formula & space group & functional & width of hyperbolic range [eV] & mean interband ε2 from 800 to 2500 nm \\
\hline
B1 La1 Pd6 & No. 166 & r2SCAN & 0.00 & 27 \\